Computed values

| Compound | Symmetry | Method | Theoretical band gap [eV] |
|---|---|---|---|
| Zr2Ti2PbSb | I4mm | r2SCAN+SOC | 0.00 |